r2SCAN with HSE06's shift run on amorphous germanium-arsenic-tellurium (5 at.% Ge, 29 at.% As and 66 at.% Te) (remark: a learned potential made the glass) finished: optical constant n at 1550 nm = 4.445
r2SCAN with HSE06's shift run on amorphous Ge38Ga29Se33 (remark: a learned potential made the glass) finished: optical constant n at 1550 nm = 3.670
r2SCAN with HSE06's shift run on amorphous As6Ge5Se89 (remark: a learned potential made the glass) finished: optical constant n at 1550 nm = 2.580
r2SCAN with HSE06's shift run on amorphous silicon-selenium (15 at.% Si and 85 at.% Se) (remark: a learned potential made the glass) finished: optical constant n at 1550 nm = 2.357
r2SCAN with HSE06's shift run on amorphous germanium-antimony-tellurium (42 at.% Ge, 14 at.% Sb and 44 at.% Te) (remark: a learned potential made the glass) finished: optical constant n at 1550 nm = 4.927
r2SCAN with HSE06's shift run on amorphous indium-antimony-tellurium (18 at.% In, 44 at.% Sb and 38 at.% Te) (remark: a learned potential made the glass) finished: optical constant n at 1550 nm = 5.381
r2SCAN with HSE06's shift run on amorphous germanium-tellurium-selenium (30 at.% Ge, 49 at.% Te and 21 at.% Se) (remark: a learned potential made the glass) finished: optical constant n at 1550 nm = 3.757
r2SCAN with HSE06's shift run on amorphous As8Se57Te35 (remark: a learned potential made the glass) finished: optical constant n at 1550 nm = 3.790